Calculated properties

r2SCAN+rVV10 run on amorphous SiO2 with 4.1 Si-CH3 groups/nm², surface O atom (bonded to Si, and to In of the adsorbate; 2.3 Å below the adsorbate-free surface's top heavy atom) beside reacted InMe3 (split into C2H6In (on O) and CH3 (on Si)), 0.69 nm⁻² coverage (remark: one small patch, and a learned potential made the glass; other products may be lower) finished: oxygen–silicon bond length = 1.59 Å, O–In bond length to the adsorbate = 2.04 Å
r2SCAN with semicore states run on amorphous InGaZnO4 of low density (5.53 g/cm³), O atom (bonded to 3 In at 2.07 to 2.22 Å), defect-free, quenched sample 4 (remark: such values missed their lab check; a learned potential made the glass) finished: ¹⁷O quadrupole coupling C_Q (eQV_zz/h) = 3.66 MHz
r2SCAN-D4//ωB97X-D3(BJ) run on the gas-phase dissociative electron attachment e⁻ + Ir(chd) → Ir⁻ + chd, chd: 1,3-cyclohexadiene (remark: not checked against measurements) finished: thermochemical reaction threshold ΔE(0 K) = 1.06 eV
ωB97M-V/SMD//B3LYP-D4 run on transition state in the aqueous oxidation of the Si-H bond of Si(GeH3)(SiH3)2-H (a cluster model of SiGe) by peracetic acid, 3 further explicit waters, etchant at 1 mol/L, one-step oxidation; at this point: Si-O forms, H-O forms, Si-H breaks, O-O breaks and 2 H transfers (remark: probably too high, as this functional overestimates saddles with a long O-O bond) finished: WBI of the Si–H bond to the leaving group = 0.63, IAO partial charge of the central Si = 0.08 e, intrinsic atomic orbital (IAO) charge of the departing hydrogen = 0.02 e, bond order (Wiberg) of the nascent Si–O bond = 0.12